Calculated properties

clean α-Al2O3(0001) slab, surface Al atom (bonded to 5 O; 0.6 Å below the adsorbate-free surface's top heavy atom) beside reacted Ta(NMe2)5 (split into C8H24N4Ta (on Al and O) and C2H6N (on Al)), adsorbate coverage of 0.73 per nm² / HSE06 ΔSCF on r²SCAN+rVV10 geometries (remark: its lab check passed, but had no case like this; its calibration, in a metal, may not carry over; other products may be lower) / Al 2p3/2 XPS peak position on a binding-energy scale zeroed at the adsorbate-free surface's vacuum level and calibrated with one measured line: 78.10 eV